Simulation summary

When an O atom (bonded to 3 In and 1 Zn at 2.05 to 2.19 Å) in amorphous In-Ga-Zn oxide (In:Ga:Zn = 2:1:1) (defect-free, quenched sample 8) is calculated with r2SCAN (remark: such values missed their lab check; a learned potential made the glass), the quadrupole coupling C_Q of ¹⁷O is 2.88 MHz and the field-gradient asymmetry η is 0.17. We ran r²SCAN+rVV10 on the reaction O-WCl4* + H2O + H2O → O-WCl3(OH)* + HCl + H2O (co-reactant's ligand exchange; following O-H* + WCl5 → O-WCl4* + HCl; the grafted W is bonded to one O and one OH of the surface) on α-cristobalite SiO2(101) with 4.9 single silanols per nm² (1.63 nm² cell) (remark: the saddle may be that of another motion) and found that its zero-point correction to the activation barrier (from the adsorbed state) is -0.17 eV and its zero-point correction to the transition-state energy (relative to the separated reactants) is 0.03 eV. We ran DD-PBE0 on HSE06 geometries on the complex formed by zirconium replacing hafnium and carbon replacing oxygen in monoclinic hafnium oxide (charge +3, spin 1/2, on the O site with 3 Hf at a mean 2.08 Å, about C1 symmetry, nucleus: Zr with 6 O at 2.01 to 2.22 Å and 1 C at 2.63 Å, part of the defect, 2.63 Å from the atom with the most spin) and found that its quadrupole coupling eQVzz/h of ⁹¹Zr is 49.1 MHz and its net spin on the atom (in its Voronoi cell) is 0.006 electrons. We ran r2SCAN on an O atom (bonded to 2 In and 1 Ga; 3.08 Å from the defect) at an O vacancy holding one H (charge +1; as H on metal; the missing O was bonded to 3 In; nearest metals In at 2.1 Å, In at 2.3 Å, In at 2.5 Å, In at 3.1 Å and In at 3.2 Å) in a-InGaZnO (In:Ga:Zn = 4:1:1) (remark: not checked against measurements; a learned potential made the glass; without the cell's charged background, about 0.2 eV higher per unit of positive charge; with the core hole its sign may differ) and found that its initial-state O 1s binding-energy shift (relative to its element's mean in the defect-free film) is 0.00 eV and its initial-state O 1s binding-energy shift (relative to the same atom without the defect) is 0.18 eV. We ran HSE06 on r²SCAN geometries on an O atom (bonded to 3 In; 3.05 Å from the defect) at an O vacancy holding one H (charge +1; as H on metal; the missing O was bonded to 4 In; nearest metals In at 2.0 Å, In at 2.3 Å, In at 2.4 Å, In at 2.8 Å and In at 4.0 Å) in amorphous In2O3 (remark: such values missed their lab check; a learned potential made the glass) and found that its quadrupole coupling C_Q of ¹⁷O is 4.22 MHz. We ran PBEsol ΔSCF on r²SCAN geometries on Re on Ga's site in beta-Ga2O3 (C2/m) (charge +4, on the Ga site with 4 O at 1.84 to 1.87 Å, atom: O with 1 Re at 1.74 Å, 1.7 Å from the defect) (remark: such values missed their lab check; less sure, as charge may have moved towards the hole) and found that its core-level O 1s binding-energy shift (relative to the same site in the perfect crystal) is 2.58 eV and its core-level O 1s binding-energy shift (relative to the mean over O's sites in the perfect crystal) is 2.69 eV. We ran rev-vdW-DF2 on scission of surface-bound CHCCHCHCCH2C into surface-bound CHCCHCHC and CH2C on Ir(100) (remark: not checked against measurements) and found that its reaction energy (each species adsorbed separately) is 0.19 eV. When the reaction Hf(NMe2)* + F* + Ga(NMe2)3(g) → Hf(NMe2)2* + GaF(NMe2)2(g) at a top Hf atom (originally bonded to 6 F; already out on the surface, 6.3 Å from its lattice site) on F-terminated m-HfO2(-111) (18.3 F nm⁻²) (surface: rebuilt, cell area: 1.31 nm²) is calculated with RPBE//r²SCAN+rVV10 (remark: not checked against measurements; includes a rearrangement of the surface; the surface has many rebuilt forms, and lower ones may exist; the surface is metastable, as it has a lower form), the reaction energy of the ligand's uptake is 0.52 eV.